Simulation summary

Crystal  Symmetry  Case  Functional  Remark  Result
tetragonal Lu-Rh-Au compound LuRhAu₂  P4/mmm, No. 123  -  BEEF-vdW  -  N(E) within ~0.2 eV of EF 0.148 states/eV per atom; G_Hill 50.15 GPa; Young's modulus (Voigt–Reuss–Hill average) 132.6 GPa; C11 182.4 GPa; C12 89.66 GPa; C13 100.2 GPa
Ni2B  I4/mcm  +2% biaxial strain in the (001) plane  DFT (r2SCAN)  -  N(E) within ~0.2 eV of EF 0.640 states/eV per atom; E_strained − E_unstrained 10.32 meV per atom; mean in-plane stress σ∥ (positive = tensile) 9.265 GPa
Co3Al2Ge2  Immm  +0.5% biaxial strain in the (100) plane  AM05  -  N(E) within ~0.2 eV of EF 0.474 states/eV per atom
V3Mo3Ge2Si  P-62m  on the lattice of Ti3Mo3Ge2Si  r2SCAN+SOC  -  N(E) within ~0.2 eV of EF 0.508 states/eV per atom
Fe3CoNi2  P4/mmm  -  DFT-LDA  -  N(E) within ~0.2 eV of EF 1.333 states/eV per atom; spin polarisation in the vicinity of the Fermi level 14.42 %; max. atomic spin moment ms 2.384 Bohr magnetons
MnP-type CoP  -  -  DFT (PBEsol)  -  N(E) within ~0.2 eV of EF 0.510 states/eV per atom
CoGe2  Pnnm  -  r2SCAN+rVV10  -  N(E) within ~0.2 eV of EF 0.416 states/eV per atom
orthorhombic Zr-Rh compound ZrRh  Pnma, No. 62  -  DFT (r2SCAN)  -  N(E) within ~0.2 eV of EF 0.478 states/eV per atom
orthorhombic Mg-Ni-Rh compound Mg₄NiRh  Cmmm, No. 65  -1% biaxial strain in the (010) plane  hybrid DFT (HSE06)  -  N(E) within ~0.2 eV of EF 0.236 states/eV per atom; E_strained − E_unstrained 1.261 meV per atom; mean in-plane stress σ∥ (positive = tensile) -1.293 GPa
tetragonal calcium ruthenium phosphide (CaRu₂P₂)  I4/mmm, No. 139  -  DFT-LDA  -  N(E) within ~0.2 eV of EF 0.280 states/eV per atom
rhombohedral Ti-Pt-Al compound Ti₂PtAl₃  R3̄m, No. 166  -  hybrid DFT (HSE06)  -  N(E) within ~0.2 eV of EF 0.572 states/eV per atom; G_Hill 103.1 GPa; Young's modulus (Voigt–Reuss–Hill average) 252.2 GPa; C11 269.6 GPa; C12 69.79 GPa; C13 91.75 GPa
orthorhombic La-Au-Ag compound La₂Au₃Ag  Pmm2, No. 25  -  r2SCAN+D3(BJ)  -  N(E) within ~0.2 eV of EF 0.749 states/eV per atom
orthorhombic Nb-Ru-Ir-Co compound NbRuIrCo  Pmmm, No. 47  +1.6% biaxial strain in the (001) plane, other dimensions held  rMS-RPBEl  -  N(E) within ~0.2 eV of EF 0.784 states/eV per atom; average Fermi velocity 4.096 10⁵ m/s; E_strained − E_unstrained 13.45 meV per atom; mean in-plane stress σ∥ (positive = tensile) 9.818 GPa
orthorhombic La-Ag-Al compound LaAg₃Al₂  Cmmm, No. 65  -  LAK  -  N(E) within ~0.2 eV of EF 0.394 states/eV per atom
LaTi2SnC  P4/mmm  -  hybrid DFT (HSE06)  doubtful: the cells may be in different spin or electronic states, so their differences needn't come from the stated change  N(E) within ~0.2 eV of EF 0.366 states/eV per atom
LiCuZn2  P63/mmc  -  hybrid DFT (HSE06)  -  N(E) within ~0.2 eV of EF 0.410 states/eV per atom
LaCaNiCu  Amm2  -  DFT (r2SCAN)  -  N(E) within ~0.2 eV of EF 0.722 states/eV per atom; isotropically averaged Drude plasma energy 3.608 eV; ρ0λ averaged over transport directions 15.45 10⁻¹⁶ Ω m²
A15 Cr₃Si  -  -3.6% biaxial strain in the (001) plane  optB88-vdW  -  N(E) within ~0.2 eV of EF 0.659 states/eV per atom; E_strained − E_unstrained 55.41 meV per atom; mean in-plane stress σ∥ (positive = tensile) -22.86 GPa
CdGeBi2  I-42d  -  DFT (PBEsol)  -  N(E) within ~0.2 eV of EF 0.119 states/eV per atom
cubic Hf-Pt-Rh-In compound HfPtRhIn  F4̄3m, No. 216  -  DFT-LDA  -  N(E) within ~0.2 eV of EF 0.582 states/eV per atom; average Fermi velocity 5.127 10⁵ m/s
hexagonal SnSc₄N₂Se  P6̄m2, No. 187  on the lattice of Sc4SnC2Se  DFT (r2SCAN)  -  N(E) within ~0.2 eV of EF 0.384 states/eV per atom
CsCl-type CoSi  Pm-3m  -0.5% uniaxial strain along [001]  hybrid DFT (HSE06)  -  N(E) within ~0.2 eV of EF 0.099 states/eV per atom; spin polarisation in the vicinity of the Fermi level 48.22 %; max. atomic spin moment ms 1.078 Bohr magnetons; E_strained − E_unstrained 0.117 meV per atom; uniaxial stress (tension positive) -0.923 GPa
orthorhombic Re-Fe-Sn compound Re₂FeSn₃  Cmmm, No. 65  -  hybrid DFT (HSE06)  -  N(E) within ~0.2 eV of EF 0.352 states/eV per atom; spin polarisation in the vicinity of the Fermi level -8.08 %; max. atomic spin moment ms 3.223 Bohr magnetons
WPdPt  Cmcm  on the lattice of WPdNi  DFT (r2SCAN)  -  N(E) within ~0.2 eV of EF 0.524 states/eV per atom
tetragonal barium hafnium arsenide (BaHf₂As₂)  I4/mmm, No. 139  -  optB86b-vdW  -  N(E) within ~0.2 eV of EF 0.786 states/eV per atom
tetragonal Rh-Ag-Cu compound Rh₂AgCu₃  P4/mmm, No. 123  -  r2SCAN+SOC  -  N(E) within ~0.2 eV of EF 0.820 states/eV per atom; max. atomic spin moment ms 0.690 Bohr magnetons; highest atom-resolved orbital moment mL in absolute value 0.059 Bohr magnetons
TaCu3  Fm-3m  -  DFT-LDA  -  N(E) within ~0.2 eV of EF 0.346 states/eV per atom; average Fermi velocity 4.575 10⁵ m/s
Ti2SiSb3  P-4m2  -  hybrid DFT (HSE06)  -  N(E) within ~0.2 eV of EF 0.292 states/eV per atom
hexagonal Ca-Ag compound Ca₃Ag  P6̄m2, No. 187  on the lattice of Ca3Mg  hybrid DFT (HSE06)  -  N(E) within ~0.2 eV of EF 0.760 states/eV per atom; average Fermi velocity 5.070 10⁵ m/s
cubic iron indium germanide (Fe₂InGe)  Fm3̄m, No. 225  -  WC  not the ground state  N(E) within ~0.2 eV of EF 1.463 states/eV per atom; average Fermi velocity 2.369 10⁵ m/s; spin polarisation in the vicinity of the Fermi level -48.79 %; max. atomic spin moment ms 1.545 Bohr magnetons
tetragonal W-Pt-Ag compound WPtAg  P4/nmm, No. 129  -  HSEsol  -  N(E) within ~0.2 eV of EF 0.324 states/eV per atom; G_Hill 78.06 GPa; Young's modulus (Voigt–Reuss–Hill average) 208.8 GPa; C11 426.5 GPa; C12 114.5 GPa; C13 143.4 GPa
hexagonal yttrium copper silicide (YCuSi)  P6̄m2, No. 187  -  AM05  -  N(E) within ~0.2 eV of EF 0.540 states/eV per atom; average Fermi velocity 5.146 10⁵ m/s